DFT results

compound & symmetry & system & theory & remark & result \\
\hline
RhSi & Pnma & dissolved Ga, rich limits set by the pure elements or spontaneous vacancies, ignoring other compounds & r²SCAN & not checked against measurements & equilibrium activation energy for diffusion by the interstitial mechanism, relative to its most stable site (Rh-rich limit) 3.98 eV; equilibrium activation energy for diffusion by the interstitial mechanism, relative to its most stable site (Si-rich limit) 2.29 eV \\
cubic nickel disilicide & Fm-3m & Ta solute, rich limits set by the pure elements or spontaneous vacancies, ignoring other compounds & RPBE on r²SCAN geometries & not checked against measurements; this route is in doubt & equilibrium activation energy for diffusion by the interstitial mechanism, relative to its most stable site (Ni-rich limit) 4.81 eV; equilibrium activation energy for diffusion by the interstitial mechanism, relative to its most stable site (Si-rich limit) 4.68 eV \\
tetragonal iridium oxide & P4₂/mnm & Mg solute, rich limits set by the pure elements or spontaneous vacancies, ignoring other compounds & PBEsol on r²SCAN geometries & not checked against measurements; this route is in doubt & equilibrium activation energy for diffusion by the interstitial mechanism, relative to its most stable site (Ir-rich limit) 3.81 eV; equilibrium activation energy for diffusion by the interstitial mechanism, relative to its most stable site (O-rich limit) 6.46 eV \\
cubic niobium & Im-3m & Li solute & optB86b-vdW on r²SCAN geometries & the same calculation in r2SCAN missed its lab check; this route is in doubt & equilibrium E_a for interstitial diffusion, from the ground-state site 2.17 eV \\
orthorhombic molybdenum mononitride & Pnma & Ir solute, rich limits set by the pure elements or spontaneous vacancies, ignoring other compounds & PBEsol on r²SCAN geometries & not checked against measurements; the perfect host can distort, which makes this less sure; this route is in doubt & equilibrium activation energy for diffusion by the interstitial mechanism, relative to its most stable site (Mo-rich limit) 7.28 eV; equilibrium activation energy for diffusion by the interstitial mechanism, relative to its most stable site (N-rich limit) 8.36 eV \\
ZrB2 & P6/mmm & dissolved In, rich limits set by the pure elements or spontaneous vacancies, ignoring other compounds & PBEsol on r²SCAN geometries & not checked against measurements; may not be converged with the cell's size; this route is in doubt & equilibrium activation energy for diffusion by the interstitial mechanism, relative to its most stable site (Zr-rich limit) 10.67 eV; equilibrium activation energy for diffusion by the interstitial mechanism, relative to its most stable site (B-rich limit) 13.17 eV \\
orthorhombic titanium disilicide & Cmcm & Mo solute, rich limits set by the pure elements or spontaneous vacancies, ignoring other compounds & RPBE on r²SCAN geometries & not checked against measurements & equilibrium activation energy for diffusion by the interstitial mechanism, relative to its most stable site (Ti-rich limit) 4.91 eV; equilibrium activation energy for diffusion by the interstitial mechanism, relative to its most stable site (Si-rich limit) 5.80 eV \\
hexagonal vanadium nitride & P-6m2 & Cr solute, rich limits set by the pure elements or spontaneous vacancies, ignoring other compounds & optB86b-vdW on r²SCAN geometries & not checked against measurements & equilibrium activation energy for diffusion by the interstitial mechanism, relative to its most stable site (V-rich limit) 8.63 eV; equilibrium activation energy for diffusion by the interstitial mechanism, relative to its most stable site (N-rich limit) 11.36 eV \\
tetragonal tantalum & P4₂/mnm & Li solute & r²SCAN & this method missed its lab check & equilibrium E_a for interstitial diffusion, from the ground-state site 2.18 eV \\